Formula  Symmetry  System  Functional  Remark  Result
Mg3HgO4  Pmm2  -  r²SCAN  -  near-Fermi-level density of states (DOS, window half-width ≈ 0.2 eV) 0.016 states/eV per atom
Al<sub>2</sub>CoFe  Fm-3m, #225  at a pressure of 15 GPa  EAM (force field)  without LO-TO splitting  highest phonon wavenumber at q = 0 (without LO–TO splitting) 339 1/cm
Au<sub>8</sub>Ni  I4/mmm, #139  -  PET-OMat-S (machine-learned potential)  without LO-TO splitting  highest phonon wavenumber at q = 0 (without LO–TO splitting) 139 1/cm
AlLuBr<sub>2</sub>Cl<sub>4</sub>  P1, #1  -  PET-OMat-S+D3(BJ) (machine-learned potential)  -  formation energy per atom -2.0 eV per atom